YSbO3 (space group R3m); MACE-MPA-0+D3(BJ) (machine-learned potential); bulk modulus B_0 73 GPa
ZnPt2Ge2, film with its surfaces parallel to the (11-20) planes, about 9 Å thick (on the ordered crystal's own axes), with Ag for the outermost Pt; HISS; calculated energy band gap 0.0 eV
karrooite (magnesium dititanate); PBEsol+DMFT; largest long-lived d-shell local moment in the paramagnetic state 0.010 μ_B; max. instantaneous d moment 1.165 μ_B
silver aluminum disulfide (AgAlS2) (space group P3m1), Hf atom occupying an Ag lattice site, 1 in 9; r2SCAN (remark: doubtful: it includes the strain energy of another functional's geometry); substitution energy E_sub 0.7 eV
FeW2Ta3 (space group P4/mmm), neutral W vacancy, 24-atom cell; vdW-DF-cx; D(E) averaged from about 0.4 eV below to about 0.4 eV above E_F 0.779 states/eV per atom; spin polarization near the Fermi level 9.63 %; net spin magnetic moment per cell 2.362 μ_B; maximum local spin moment 1.015 μ_B
Ge2Si3C3 (space group Amm2); SOGGA; D(E) averaged from about 0.4 eV below to about 0.4 eV above E_F 0.123 states/eV per atom
AuPd4Ba2Sb3 (space group P-4m2), neutral Pd vacancy (site 1 of 3), 30-atom cell, from the pure elements; r2SCAN; ΔE_f 1.1 eV
triiron aluminide (Fe3Al) (space group I4/mmm), (100) surface, 4.0 Å film; PBEsol+SOC; D(E) averaged from about 0.2 eV below to about 0.2 eV above E_F 0.855 states/eV per atom; maximum local spin moment 2.361 μ_B; magnitude of the largest atomic orbital magnetic moment 0.066 μ_B
SnNa2Br4 (space group Cmmm), In atom occupying a Sn lattice site, 1 in 4; r²SCAN+rVV10; substitution energy E_sub 0.2 eV
Hf2VTe6 (space group P-1), Fe substituting for V, 1 in 4; rVV10; substitution energy E_sub 1.0 eV
SrCa2Zn9 (space group R-3m); PBEsol; lattice parameter along the a axis 5.479 Å; lattice constant c 25.48 Å; density 5.686 g/cm3; mean distance to the closest neighbouring atom 2.757 Å; avg. distance from Zn to its 6 NNs 2.674 Å
Ni2RhNb (space group Pmmn); r²SCAN+rVV10; D(E) averaged from about 0.2 eV below to about 0.2 eV above E_F 0.439 states/eV per atom
carborundum (SiC) (space group Cm); r²SCAN-L; D(E) averaged from about 0.4 eV below to about 0.4 eV above E_F 0.075 states/eV per atom
RhPS (space group P213); r2SCAN; strong-absorption onset (α = 10 μm⁻¹) 2.064 eV; reflectance at 589 nm 50.71 %; refractive index at a wavelength of 589 nm 5.864; refractive index at a wavelength of 193 nm 1.702; k at 193 nm 2.273
InPt8(100) surface (space group I4/mmm), 16.8 Å film; HSE12s; D(E) averaged from about 0.2 eV below to about 0.2 eV above E_F 0.748 states/eV per atom
RhAcH6 (space group R-3m), Co atom occupying a Rh lattice site, 1 in 4; r2SCAN; substitution energy E_sub 0.7 eV
BiNbZr2(110) surface (space group P4/mmm), 15.5 Å film; HSE03; D(E) averaged from about 0.2 eV below to about 0.2 eV above E_F 0.630 states/eV per atom
AlHf2Ge4 (space group P-4m2); r²SCAN+SOC (remark: doubtful: it includes the strain energy of another functional's geometry); formation enthalpy -0.4 eV per atom
Fe3Te8 (space group R-3), vanadium atom occupying a Fe lattice site, 1 in 9; r2SCAN; lattice parameter along the a axis 9.267 Å; lattice constant c 11.09 Å; doped-site bond distance d_avg, averaged over the 6 nearest neighbours 2.755 Å; relative change in volume per atom 1.488 %
GaIn2Mg3Ca3, film with its surfaces parallel to the (10-10) planes, about 14 Å thick (on the ordered crystal's own axes), with Sr for the outermost Ca; HSE06 (remark: doubtful); D(E) averaged from about 0.2 eV below to about 0.2 eV above E_F 0.469 states/eV per atom
D022 Pd3V (space group I4/mmm), Pb atom occupying a Pd lattice site (site 1 of 2), 1 in 24; r2SCAN; D(E) averaged from about 0.4 eV below to about 0.4 eV above E_F 0.833 states/eV per atom; spin polarization near the Fermi level 38.64 %; net spin magnetic moment per cell 12.07 μ_B; maximum local spin moment 1.745 μ_B
Zn2AuTi(110) surface (space group F-43m), 6.6 Å film; BEEF-vdW; D(E) averaged from about 0.2 eV below to about 0.2 eV above E_F 0.795 states/eV per atom
SnCd4S5(110) surface (space group I4/mmm), 10.9 Å film; r2SCAN; conduction band minimum below the vacuum level 4.3 eV
VK2Br6(001) surface (space group C2/m), 11.8 Å film; PBEsol; D(E) averaged from about 0.2 eV below to about 0.2 eV above E_F 0.708 states/eV per atom; spin polarization near the Fermi level 100 %; maximum local spin moment 1.051 μ_B
chalcopyrite silver gallium diselenide (space group I-42d), Mo atom occupying a Ga lattice site, 1 in 10; PBEsol (remark: doubtful: the moment doesn't fit the electron count, so bands are partly filled on this k-mesh); net spin magnetic moment per cell 1.25 μ_B; maximum local spin moment 0.754 μ_B
rhombohedral aluminium carbide, Cr atom occupying an Al lattice site (4-fold site), 1 in 36; AM05 (remark: doubtful); calculated width of the largest electronic gap close to E_F 0.534 eV [experiment: undoped Al4C3 (R-3m): band gap = 3.0 eV (approximate value)]
Al5NiLa3 (space group P31m), neutral antisite Ni on the Al sublattice (9-fold site), 27-atom cell, from the pure elements; MACE-MPA-0 (machine-learned potential); ΔE_f 0.1 eV
MgCdS2 (space group Pmc21), (010) surface, 7.0 Å film; HSE06+BSE; binding energy of the lowest zero-momentum exciton 0.919 eV; lowest optically allowed excitonic transition energy 2.539 eV
NiWSi, film with its surfaces parallel to the (001) planes, about 10 Å thick (on the ordered crystal's own axes), with Co for the outermost W; HSEsol; net magnetic moment μ 0.3 μB per atom
ZnIrTaMg(110) surface (space group F-43m), 4.4 Å film; PBEsol (remark: doubtful); WF 4.1 eV
ordered InTe0.5Se0.5 (space group R-3m); r2SCAN; lattice parameter along the a axis 4.284 Å; lattice constant c 20.91 Å
chalcopyrite AgInSe2 (space group I-42d), Re substituting for Ag, 1 in 10; B1WC (remark: doubtful: the k-mesh, or the interpolation on it, may be too coarse); net spin magnetic moment per cell 0.000 μ_B; maximum local spin moment 0.000 μ_B